Relaxed structures from a DFT study of the reaction N-AlH2(NEtMe2)* + NH3 → N-AlH(NH2)(NEtMe2)* + H2 (co-reactant's ligand exchange; following N-H* + AlH3(NEtMe2) → N-AlH2(NEtMe2)* + H2; the grafted Al is bonded to one N and two NH2 of the surface) on AlN(10-10), with one NH2 on each top Al and one H on each top N

They can include metastable forms, forms that only their symmetry keeps from distorting, and reference structures, such as a clean host or a free molecule. Many lattices were held, and may come from another functional. Learned potentials proposed many of the starting structures, and made any amorphous part.

A slab (49 Al, 4 C, 49 H and 62 N atoms), relaxed in r2SCAN+rVV10 with the first 72 atoms held:
164
Lattice="10.556 0 0 -4.6852 8.7729 0 0 0 32.5" pbc="T T F"
H 1.182 0.505 6
H 3.919 1.971 6
H 6.657 3.428 6
H -1.161 4.895 6
H 1.577 6.352 6
H 4.315 7.818 6
H 2.739 0.37 6.476
H 5.476 1.83 6.475
H 8.215 3.294 6.476
H 0.396 4.754 6.476
H 3.135 6.218 6.476
H 5.872 7.679 6.476
N 1.778 0.233 6.77
N 4.515 1.695 6.77
N 7.253 3.156 6.771
N -0.566 4.62 6.77
N 2.173 6.081 6.771
N 4.91 7.544 6.77
H 8.093 1.277 7.665
H 0.274 2.738 7.665
H 3.012 4.201 7.665
H 5.75 5.662 7.665
H -2.068 7.125 7.665
H 0.67 8.586 7.665
Al 1.391 0.721 8.49
Al 4.128 2.183 8.49
Al 6.866 3.645 8.49
Al -0.952 5.107 8.49
Al 1.786 6.569 8.49
Al 4.524 8.031 8.49
N 8.298 0.921 8.607
N 0.48 2.384 8.607
N 3.218 3.846 8.607
N 5.956 5.308 8.607
N -1.863 6.77 8.607
N 0.875 8.232 8.607
N 3.023 0.95 9.423
N 5.761 2.412 9.423
N -2.057 3.875 9.423
N 0.681 5.337 9.423
N 3.418 6.799 9.423
N -4.4 8.261 9.423
Al 6.633 0.752 9.457
Al 9.371 2.214 9.457
Al 1.553 3.676 9.457
Al 4.29 5.138 9.457
Al 7.028 6.6 9.457
Al -0.79 8.062 9.457
Al 0.003 0.001 11.213
N 6.924 0.212 11.232
Al 2.741 1.463 11.213
N -0.894 1.674 11.232
Al 5.479 2.925 11.213
N 1.843 3.136 11.232
Al -2.339 4.387 11.213
N 4.581 4.598 11.232
Al 0.398 5.849 11.213
N -3.237 6.06 11.232
Al 3.136 7.311 11.213
N -0.499 7.522 11.232
Al 5.278 0.001 12.131
N 1.648 0.213 12.116
Al 8.016 1.463 12.131
N 4.386 1.676 12.116
Al 0.198 2.925 12.131
N 7.124 3.138 12.116
Al 2.936 4.387 12.131
N -0.694 4.6 12.116
Al 5.673 5.849 12.131
N 2.043 6.062 12.116
Al -2.145 7.311 12.131
N 4.781 7.524 12.116
Al 1.371 0.731 13.906
N 8.294 0.946 13.916
Al 4.109 2.194 13.904
N 0.475 2.403 13.92
Al 6.848 3.656 13.91
N 3.213 3.867 13.919
Al -0.973 5.118 13.907
N 5.953 5.328 13.918
Al 1.765 6.577 13.906
N -1.869 6.791 13.916
Al 4.502 8.044 13.902
N 0.872 8.253 13.919
Al 6.651 0.731 14.814
N 3.023 0.943 14.804
Al 9.383 2.194 14.822
N 5.753 2.404 14.81
Al 1.564 3.656 14.815
N -2.063 3.87 14.814
Al 4.306 5.121 14.811
N 0.67 5.327 14.802
Al -3.512 6.579 14.818
N 3.414 6.794 14.794
Al -0.776 8.036 14.816
N 6.147 8.252 14.798
Al 10.536 0.024 16.57
N 6.933 0.218 16.599
Al 2.732 1.472 16.581
N 9.648 1.675 16.611
Al 5.466 2.944 16.585
N 1.85 3.128 16.607
Al -2.337 4.417 16.594
N 4.582 4.596 16.603
Al 0.412 5.873 16.591
N -3.23 6.063 16.607
Al 3.1 7.312 16.578
N -0.506 7.516 16.602
N 1.647 0.192 17.401
N 7.131 3.136 17.432
N -0.667 4.573 17.439
N 2.037 6.074 17.445
N 4.783 7.502 17.406
Al 8.008 1.455 17.544
N 4.408 1.633 17.455
Al 0.215 2.887 17.537
Al 2.913 4.42 17.46
Al 5.689 5.833 17.523
Al -2.143 7.312 17.537
Al 0.627 8.715 17.506
H 1.439 0.605 18.329
H 4.235 1.951 18.413
H 6.906 3.457 18.383
H -0.719 4.853 18.428
H 4.613 7.755 18.385
N 0.488 2.213 19.214
N 0.939 8.087 19.242
N 8.086 1.098 19.325
N 3.057 4.353 19.308
N 5.935 5.352 19.282
N -1.892 7.051 19.317
Al 1.988 6.306 19.369
H -0.324 1.72 19.58
H 4.023 4.416 19.63
H 6.886 5.529 19.598
H -1.334 6.316 19.741
H 0.01 7.936 19.65
H 6.119 0.025 19.778
H 8.197 0.196 19.775
H 2.593 3.7 19.933
H 5.334 5.832 19.948
H 8.125 1.828 20.024
H 0.917 2.708 19.984
H 3.331 7.02 19.989
H -2.573 7.388 19.985
N 0.613 5.521 20.336
H 2.781 1.129 20.455
H 0.804 4.636 20.792
H 0.169 6.111 21.031
H 4.083 0.395 21.41
C 3.157 0.97 21.471
H 4.243 2.809 21.673
H 2.427 0.353 22.003
C 3.421 2.286 22.175
N 2.277 3.2 22.181
H 3.476 4.919 22.191
H 0.771 1.746 22.387
C 2.683 4.461 22.789
H 1.84 5.154 22.81
C 1.137 2.642 22.893
H 0.327 3.376 22.908
H 3.758 2.095 23.214
H 3.053 4.319 23.82
H 1.384 2.379 23.939

A slab (49 Al, 4 C, 49 H and 62 N atoms), relaxed in r2SCAN+rVV10 with the first 72 atoms held:
164
Lattice="10.556 0 0 -4.6852 8.7729 0 0 0 32.5" pbc="T T F"
H 1.182 0.505 6
H 3.92 1.971 6
H 6.657 3.428 6
H -1.161 4.895 6
H 1.577 6.352 6
H 4.315 7.818 6
H 2.739 0.37 6.476
H 5.476 1.83 6.475
H 8.215 3.294 6.476
H 0.396 4.754 6.476
H 3.135 6.218 6.476
H 5.872 7.679 6.476
N 1.778 0.233 6.77
N 4.515 1.695 6.77
N 7.253 3.156 6.77
N -0.566 4.62 6.77
N 2.173 6.081 6.771
N 4.91 7.544 6.77
H 8.093 1.277 7.665
H 0.274 2.738 7.665
H 3.012 4.201 7.665
H 5.75 5.662 7.665
H -2.068 7.125 7.665
H 0.67 8.586 7.665
Al 1.391 0.721 8.49
Al 4.128 2.183 8.49
Al 6.866 3.645 8.49
Al -0.952 5.107 8.49
Al 1.786 6.569 8.49
Al 4.524 8.031 8.49
N 8.298 0.921 8.608
N 0.48 2.384 8.607
N 3.218 3.846 8.607
N 5.956 5.308 8.607
N -1.863 6.77 8.607
N 0.875 8.232 8.607
N 3.023 0.95 9.423
N 5.761 2.412 9.423
N -2.057 3.875 9.423
N 0.681 5.337 9.423
N 3.418 6.799 9.423
N -4.4 8.261 9.423
Al 6.633 0.752 9.457
Al 9.371 2.214 9.457
Al 1.553 3.676 9.457
Al 4.29 5.138 9.457
Al 7.028 6.6 9.457
Al -0.79 8.062 9.457
Al 0.003 0.001 11.213
N 6.924 0.212 11.232
Al 2.741 1.463 11.213
N -0.894 1.674 11.232
Al 5.479 2.925 11.213
N 1.844 3.136 11.232
Al -2.339 4.387 11.213
N 4.581 4.598 11.232
Al 0.398 5.849 11.213
N -3.237 6.06 11.232
Al 3.136 7.311 11.213
N -0.499 7.522 11.232
Al 5.278 0.001 12.131
N 1.648 0.214 12.116
Al 8.016 1.463 12.131
N 4.386 1.676 12.116
Al 0.198 2.925 12.131
N 7.124 3.138 12.116
Al 2.936 4.387 12.131
N -0.694 4.6 12.116
Al 5.673 5.849 12.131
N 2.043 6.062 12.116
Al -2.145 7.311 12.131
N 4.781 7.524 12.116
Al 1.368 0.732 13.905
N 8.294 0.943 13.918
Al 4.108 2.193 13.903
N 0.475 2.406 13.919
Al 6.848 3.656 13.905
N 3.213 3.867 13.918
Al -0.968 5.121 13.907
N 5.951 5.33 13.919
Al 1.767 6.581 13.908
N -1.868 6.791 13.916
Al 4.501 8.042 13.908
N 0.871 8.254 13.919
Al 6.653 0.727 14.82
N 3.017 0.94 14.801
Al -1.171 2.192 14.82
N 5.756 2.401 14.797
Al 1.566 3.659 14.816
N -2.059 3.87 14.799
Al 4.302 5.121 14.816
N 0.676 5.333 14.811
Al -3.514 6.583 14.817
N 3.41 6.794 14.811
Al -0.776 8.036 14.814
N -4.409 8.255 14.806
Al 10.538 0.017 16.584
N 6.929 0.204 16.613
Al 2.722 1.49 16.572
N 9.653 1.669 16.611
Al 5.461 2.949 16.566
N 1.836 3.141 16.603
Al -2.351 4.42 16.569
N 4.573 4.601 16.601
Al 0.426 5.871 16.602
N -3.231 6.074 16.602
Al 3.112 7.302 16.605
N -0.498 7.515 16.602
N 1.652 0.204 17.423
N 4.396 1.65 17.417
N 7.134 3.125 17.392
N -0.684 4.586 17.421
N 4.798 7.492 17.431
Al 8.009 1.459 17.538
Al 0.202 2.901 17.527
Al 2.931 4.386 17.525
Al 5.695 5.808 17.53
N 2.049 6.065 17.523
Al -2.137 7.305 17.54
Al 0.588 8.759 17.489
H 4.212 2.054 18.349
H 6.924 3.519 18.322
H 1.483 0.583 18.366
H -0.817 4.851 18.401
H 4.613 7.726 18.414
N 3.193 3.724 19.219
N 5.948 5.247 19.236
N 8.06 1.12 19.331
N 0.442 2.37 19.269
N -1.976 6.955 19.317
N 0.933 8.258 19.268
Al 1.769 6.522 19.351
H 2.469 3.072 19.514
H 6.333 0.171 19.568
H -0.293 1.749 19.599
H 5.437 4.518 19.713
H -1.21 6.434 19.731
H 8.315 0.239 19.774
H 6.727 5.601 19.779
H 0.14 8.359 19.914
H 8.183 1.88 19.988
H 0.533 3.107 19.964
H 3.37 4.342 20.004
H 0.658 5.543 20.014
H -2.217 7.684 19.978
H 4.203 6.342 20.099
N 3.342 6.873 20.224
H 4.455 2.24 20.827
H 2.302 1.282 21.127
H 3.298 7.151 21.199
H 5.896 1.43 21.476
C 4.84 1.647 21.662
N 4.092 0.402 21.773
C 2.679 0.693 21.969
H -0.486 6.434 21.97
H -2.588 8.543 22.021
H 4.77 2.257 22.582
H 1.04 8.29 22.675
H 2.498 1.264 22.9
C -0.62 6.956 22.921
C -0.04 8.357 22.852
H -1.683 6.958 23.171
H -0.104 6.382 23.696
H 4.517 0.098 23.827

A slab (49 Al, 4 C, 49 H and 62 N atoms), relaxed in r2SCAN+rVV10 with the first 72 atoms held:
164
Lattice="10.556 0 0 -4.6852 8.7729 0 0 0 32.5" pbc="T T F"
H 1.182 0.505 6
H 3.92 1.971 6
H 6.657 3.428 6
H -1.161 4.895 6
H 1.577 6.352 6
H 4.315 7.818 6
H 2.739 0.37 6.476
H 5.476 1.83 6.475
H 8.215 3.294 6.476
H 0.396 4.754 6.476
H 3.135 6.218 6.476
H 5.872 7.679 6.476
N 1.778 0.233 6.77
N 4.515 1.695 6.77
N 7.253 3.156 6.77
N -0.566 4.62 6.77
N 2.173 6.081 6.771
N 4.91 7.544 6.77
H 8.093 1.277 7.665
H 0.274 2.738 7.665
H 3.012 4.201 7.665
H 5.75 5.662 7.665
H -2.068 7.125 7.665
H 0.67 8.586 7.665
Al 1.391 0.721 8.49
Al 4.128 2.183 8.49
Al 6.866 3.645 8.49
Al -0.952 5.107 8.49
Al 1.786 6.569 8.49
Al 4.524 8.031 8.49
N 8.298 0.921 8.608
N 0.48 2.384 8.607
N 3.218 3.846 8.607
N 5.956 5.308 8.607
N -1.863 6.77 8.607
N 0.875 8.232 8.607
N 3.023 0.95 9.423
N 5.761 2.412 9.423
N -2.057 3.875 9.423
N 0.681 5.337 9.423
N 3.418 6.799 9.423
N -4.4 8.261 9.423
Al 6.633 0.752 9.457
Al 9.371 2.214 9.457
Al 1.553 3.676 9.457
Al 4.29 5.138 9.457
Al 7.028 6.6 9.457
Al -0.79 8.062 9.457
Al 0.003 0.001 11.213
N 6.924 0.212 11.232
Al 2.741 1.463 11.213
N -0.894 1.674 11.232
Al 5.479 2.925 11.213
N 1.844 3.136 11.232
Al -2.339 4.387 11.213
N 4.581 4.598 11.232
Al 0.398 5.849 11.213
N -3.237 6.06 11.232
Al 3.136 7.311 11.213
N -0.499 7.522 11.232
Al 5.278 0.001 12.131
N 1.648 0.214 12.116
Al 8.016 1.463 12.131
N 4.386 1.676 12.116
Al 0.198 2.925 12.131
N 7.124 3.138 12.116
Al 2.936 4.387 12.131
N -0.694 4.6 12.116
Al 5.673 5.849 12.131
N 2.043 6.062 12.116
Al -2.145 7.311 12.131
N 4.781 7.524 12.116
Al 1.371 0.731 13.909
N 8.295 0.945 13.916
Al 4.108 2.193 13.906
N 0.475 2.403 13.917
Al 6.845 3.655 13.907
N 3.214 3.866 13.917
Al -0.973 5.119 13.906
N 5.953 5.329 13.919
Al 1.767 6.58 13.906
N -1.869 6.792 13.918
Al 4.503 8.043 13.906
N 0.87 8.253 13.919
Al 6.651 0.73 14.815
N 3.02 0.942 14.81
Al -1.171 2.193 14.818
N 5.752 2.403 14.81
Al 1.564 3.656 14.81
N -2.065 3.868 14.806
Al 4.305 5.121 14.811
N 0.672 5.329 14.798
Al -3.512 6.58 14.82
N 3.415 6.794 14.802
Al -0.776 8.037 14.82
N -4.407 8.253 14.809
Al 10.534 0.02 16.585
N 6.933 0.218 16.598
Al 2.731 1.476 16.587
N 9.657 1.674 16.603
Al 5.466 2.939 16.587
N 1.849 3.131 16.598
Al -2.346 4.415 16.581
N 4.583 4.593 16.6
Al 0.415 5.879 16.585
N -3.232 6.066 16.61
Al 3.1 7.313 16.59
N -0.508 7.52 16.609
N 1.644 0.199 17.431
N 7.134 3.13 17.432
N -0.676 4.58 17.407
N 4.781 7.497 17.426
Al 8.021 1.45 17.539
N 4.408 1.632 17.457
Al 0.211 2.898 17.527
Al 2.914 4.423 17.453
Al 5.687 5.824 17.525
N 2.037 6.075 17.455
Al -2.139 7.306 17.549
Al 0.633 8.716 17.517
H 1.485 0.584 18.374
H 4.234 1.947 18.416
H 6.911 3.458 18.381
H -0.762 4.857 18.391
H 4.618 7.745 18.408
N 0.91 8.064 19.248
N 8.191 1.053 19.293
N 0.496 2.384 19.264
N 2.978 4.298 19.307
N 5.93 5.313 19.276
N -1.904 7.03 19.334
Al 1.851 6.224 19.391
H -0.253 1.77 19.587
H 6.882 5.491 19.589
H -0.023 7.926 19.649
H 8.249 0.134 19.718
H 2.487 3.519 19.738
H 3.913 4.338 19.706
H -1.282 6.374 19.795
H 1.388 8.738 19.849
H 0.546 3.139 19.944
H 0.513 5.437 19.917
H 5.34 5.828 19.927
H 8.051 1.734 20.026
H -2.593 7.351 20.002
H 5.207 2.552 20.467
N 3.148 6.903 20.527
H 4.027 1.272 20.828
H 3.633 6.241 21.122
H 2.864 7.67 21.13
C 4.765 1.949 21.267
H 7.152 2.801 21.645
N 5.822 1.205 21.936
H 0.308 7.326 21.915
H 4.234 2.637 21.953
H -1.144 8.331 22.056
C 6.818 2.135 22.446
C -0.245 7.996 22.579
H 7.681 1.587 22.833
C 5.308 0.383 23.032
H 6.418 2.773 23.258
H -0.569 7.418 23.448
H 1.493 8.763 23.571
H 4.751 1.015 23.753
